Crystal, Symmetry, Method, Remark, Formation energy [eV/atom], experiment
CsSnPBr6, P312, DFT (r2SCAN), -, -0.94, -
AuLi8, I4/mmm, DFT (PBEsol), -, -0.16, -
Sc5Pt4Si, "P4/mmm, tetragonal", AM05, doubtful: it includes the strain energy of another functional's geometry, -1.04, -
Sr3Ag2Zn2Sb4, "P-3m1, trigonal", DFT (r2SCAN), -, -0.74, -
NbO2, "I4_1/a, tetragonal", DFT (LDA), doubtful: it includes the strain energy of another functional's geometry, -2.96, "NbO2 (α, I41/a): formation enthalpy = -795.3 kJ/mol (298 K)"
CuPt4Ni3, "I4/mmm, tetragonal", DFT (PBEsol), -, -0.09, -
Au5Ge, "R32, rhombohedral", WC, doubtful: it includes the strain energy of another functional's geometry, 0.01, -
SrAgAs, P-6m2, TM, -, -0.73, -
CaCu2Ga, "R-3m, rhombohedral", RPA@r2SCAN, -, -0.24, -
ScSiNO2, "Imma, orthorhombic", SevenNet-l3i5 (machine-learned potential), -, -2.20, -
MgLi2SiS4, "I-42m, tetragonal", PET-MAD-S 1.6 (machine-learned potential), -, -1.36, -
Nb2Rh, "Fmmm, orthorhombic", DFT (PBEsol), -, -0.23, -
Sc2Pt8Bi, "P4/mmm, tetragonal", OFR2, -, -0.81, -
Sn2NbPbO6, "P4mm, tetragonal", DFT (PBEsol), -, -1.77, -
Zr2OsSi2, "C2/m, monoclinic", hybrid DFT (HSE06), -, -0.98, -
Mg3Cu2Zn2P4, "P-3m1, trigonal", DFT (PBEsol), -, -0.40, -
Ti2SnN, "P6_3/mmc, hexagonal", AM05, doubtful: it includes the strain energy of another functional's geometry, -1.30, -
RuPtP, F-43m, rev-vdW-DF2, doubtful: it includes the strain energy of another functional's geometry, -0.42, -
AgCu2SbTe4, I-42m, DFT (r2SCAN), -, -0.08, -
K2CdSnI6, R3, optB88-vdW, doubtful: it includes the strain energy of another functional's geometry, -1.22, -
LaRuSnSi, "P2_1/m, monoclinic", SCAN, doubtful: it includes the strain energy of another functional's geometry, -0.86, -
Ir2Ni4Sn2C, P4/mmm, rSCAN, doubtful: it includes the strain energy of another functional's geometry, -0.04, -
CsRbVF2Br4, "I-4m2, tetragonal", DFT (PBEsol), -, -1.94, -
V2MoCrN4, "P-6m2, hexagonal", SevenNet-l3i5 (machine-learned potential), -, -0.79, -